Calculated properties

With PBEsol on rescaled r²SCAN geometries, we obtain for a self-supporting film (orientation (111), thickness 3.99 nm) of cobalt disilicide (Fm-3m) (39-atomic-layer slab, both surfaces Si-terminated, unrelaxed spacing of 0.77 Å to the subsurface Co layer, T = 300 K, transport along [10-1]) (remark: not checked against measurements) a G_ball/W of 38.4 G₀/nm, a specific ballistic conductance Gb/A of 0.746 ×10¹⁵ S/m², a Sharvin conductance per unit area relative to the bulk value of 0.928 and a fraction of bulk conductivity at the same constant scattering time of 0.755. With r²SCAN with semicore states, we obtain for an O atom (bonded to 2 In and 2 Zn at 2.03 to 2.37 Å) in amorphous phase of In-Ga-Zn-O with 5:1:3 cation stoichiometry (quenched structure 1, no defects) (remark: such values missed their lab check; a learned potential made the glass; the sign means little, as η is near 1) a ¹⁷O quadrupolar coupling constant C_Q of -2.81 MHz. Calculations on Be-Si co-doped wurtzite AlN with 25% Be and 25% Si on the cation sites (fully relaxed, single Al24Be12Si12N48 SQS) with HSE06 (remark: the same calculation in r2SCAN+rVV10 missed its lab check) yield an ε∞,⊥ of 4.24 and an extraordinary component of the high-frequency dielectric tensor, E ∥ c of 4.40. With HISS, we obtain for near-interface V_O, monoclinic HfO2(001) on amorphous SiO2 (2.6 Å into monoclinic HfO2 from interface 2, site bonded to 4 Hf) (remark: one site in one model; shallow levels aren't counted) a thermodynamically stable charge state at EF = E_VBM of monoclinic HfO2 of 2 e and an equilibrium charge state q for EF at the monoclinic HfO2 CBM of 0.00 e. Calculations on the isolated neutral Kr–Sn diatomic system (lowest-energy state found, zero impact parameter, as a function of c.m. collision energy) with scalar-relativistic ωB97M-V (remark: not checked against measurements) yield a distance of closest approach at 1 eV of 2.436 Å, a distance of closest approach at 3 eV of 2.158 Å, a distance of closest approach at 10 eV of 1.830 Å, a distance of closest approach at 30 eV of 1.526 Å, a distance of closest approach at 100 eV of 1.196 Å and a distance of closest approach at 300 eV of 0.930 Å. Calculations on the gas-phase reaction ZnH(OMe) → ZnH2 + HCHO with transition-state theory on ωB97M(2)//PBE0-D3(BJ) (remark: not checked against measurements) yield a log10 of the high-pressure-limit rate constant in s⁻¹ at 200 °C of -4.7, a log10 of the high-pressure-limit rate constant in s⁻¹ at 300 °C of -1.5 and a log10 of the high-pressure-limit rate constant in s⁻¹ at 400 °C of 0.7. With RPBE, we obtain for the Σ9 (221)[1-10] symmetric tilt grain boundary in CsCl-type IrAl (remark: not checked against measurements) an interfacial energy of the grain boundary of 1.288 J/m^2. With PBE0-D3(BJ), we obtain for the gas-phase reaction AlH2(OEt) → AlH2 + OEt an Al-L bond length in the reactant (L = leaving ligand, bound through O) of 1.687 Å, a total Wiberg-Mayer bond order to the leaving ligand of 0.84, a relaxed force constant of the dissociating bond of 406 N/m, a net charge on the dissociating ligand in the undissociated reactant from Bader analysis of -0.84 e and an electronic dissociation energy to unrelaxed fragments of 480 kJ/mol. Calculations on antipolar orthorhombic (Pbca) Hf0.5Zr0.5O2 with Be on 3.12% of the cation sites and compensating vacancies on 1.56% of the O sites (stress-free, one quasi-random Zr16Hf15BeO63 cell) with PBEsol (remark: not checked against measurements) yield an energy relative to the polar orthorhombic Pca2_1 phase of -5.1 meV per formula unit. With binary-encounter-Bethe (BEB) theory on Hartree-Fock orbitals with an ωB97M-V threshold, we obtain for gaseous ZrCpH3 (name: (cyclopentadienyl)trihydridozirconium) (remark: not checked against measurements; Hartree-Fock's electronic state may differ from DFT's) a maximum total electron ionization cross section σ_max of 16.1 Å² and an energy of the electron-impact ionisation cross-section maximum of 70 eV. Calculations on the ZrN(100)-supported Cu_4 cluster (bare support) (unreacted with the surface) with RPBE (remark: the same calculation in r2SCAN+rVV10 missed its lab check; the program warned about an electronic state; the flat form isn't level) yield an energy of the heaped or upright form less the flat-lying form of 0.51 eV. Calculations on the polar dissociation of an isolated TiF2(NH2) molecule to TiF(NH2)⁺ and F⁻ by electron impact with B2GP-PLYP-D3(BJ)//ωB97X-D3(BJ) (remark: not checked against measurements) yield a thermochemical threshold at 0 K of 10.15 eV.